Calculated properties

formula & symmetry & method & remark & result \\
\hline
Ca$_2$AuP & Fm$\bar{3}$m & r2SCAN+D3(BJ) & - & direction-averaged hole mass m$_h$ (harmonic mean) 0.101 m_e \\
ordered Sr$_{0.75}$Ca$_{0.25}$Br$_2$ & I4/mmm & r2SCAN+D3(BJ)-ATM & doubtful & direction-averaged hole mass m$_h$ (harmonic mean) 0.816 m_e \\
NaAuGeSe$_2$ & P2/c & GGA-PBEsol & - & direction-averaged hole mass m$_h$ (harmonic mean) 0.378 m_e; Voigt–Reuss–Hill shear modulus 11.99 GPa; VRH Young's modulus 31.16 GPa; Poisson's ratio ν$_H$ in the Hill approximation 0.300; polycrystalline longitudinal elastic wave velocity v$_l$ 2.615 km s⁻¹ \\
Cd2Al2SiGeN6 & P1 & GGA-PBEsol & - & direction-averaged hole mass m$_h$ (harmonic mean) 1.626 m_e; Voigt–Reuss–Hill shear modulus 93.62 GPa; VRH Young's modulus 240.1 GPa; frequency of the highest optical mode at Γ in the computed cell 872.7 cm-1; mixing enthalpy with respect to P21 CdAlSiN$_3$ and P21 CdAlGeN$_3$ 2.321 meV per atom; Poisson's ratio ν$_H$ in the Hill approximation 0.282 \\